A (010)-oriented surface of TiGeSi (space group Fdd2, No. 43) (t_film = 10.7 Å) was studied in PET-MAD-S 1.6 (machine-learned potential), where its γ_surf equals 1.73 J m-2.